Crystal & System & Method & Remark & Result \\
\hline
aqueous-phase Si–Cl cleavage through HF attack on a Si(SiH$_{3}$)$_{3}$–Cl cluster representing silicon after halogen etching & 6 added explicit waters, c(etchant) = 1 mol/L, along the associative path & LC-ωPBE-D3(BJ)/SMD//B3LYP-D4 & this method missed its lab check; the change with temperature is unreliable; rough, as its top isn't a saddle & log10 of the Eyring rate per bond in s⁻¹ (80 °C, 1 mol/L of etchant) 6.0 \\
the aqueous cleavage of the Si-O bond of Si(OSiH3)3-OH (a cluster model of SiO2) by H3PO4 with H3O⁺ & 3 further explicit waters, etchant at 1 mol/L, its parts already together, associative path & PBE0-D3(BJ)/SMD//B3LYP-D4 & this method missed its lab check; the change with temperature is unreliable & log10 of the Eyring rate per bond in s⁻¹ (80 °C, 1 mol/L of preassociated etchant) 0.9; log10 of the Eyring rate per bond in s⁻¹ (160 °C, 1 mol/L of preassociated etchant) 1.1 \\